compound & case & theory & remark & initial-state Ga 1s binding-energy shift (relative to its element's mean in the defect-free film) [eV] & initial-state Ga 1s binding-energy shift (relative to the same atom without the defect) [eV] \\
\hline
non-crystalline InGaZnO$_4$ & Ga atom (with a share of the trapped electrons; neighbours O at 1.86, 1.95 and 1.96 Å; nearest metal Zn at 2.80 Å; 3.11 Å from the defect) at an O vacancy holding one H (charge -1; as H on metal; the missing O was bonded to 2 Ga and 1 Zn; nearest metals Ga at 1.9 Å, Zn at 2.5 Å, Ga at 2.9 Å, Ga at 3.1 Å and In at 3.6 Å) & DFT (r2SCAN) & not checked against measurements; a learned potential made the glass; metals trap two of the electrons, and in HSE06 such forms are almost never as stable as charge +1; includes a lasting rearrangement of the glass; without the cell's charged background, about 0.2 eV higher per unit of positive charge; with the core hole its sign may differ & 0.14 & 0.35 \\